Calculated properties

| Formula | Symmetry | Functional | Remark | Enthalpy of mixing ΔH_mix from the R-3m end members Bi2Se2Te and Bi2S2Te [meV per atom] |
|---|---|---|---|---|
| monoclinic Bi2SSeTe | Cm | OFR2 | doubtful: it includes the strain energy of another functional's geometry | 0.433 |